cooperite (PtS), biaxial ε_∥ = -1.5%, (001) plane; PET-OMat-S (machine-learned potential); strain-induced change in total energy 3.374 meV per atom; mean in-plane stress σ_∥ (positive = tensile) -1.987 GPa